Si: the Si(001) surface with 1 B, 1 Cl and 3 H added, and 1 Si removed, structure c5c66f | DFT (r2SCAN) | energy difference ΔE with respect to the starting configuration -3.86 eV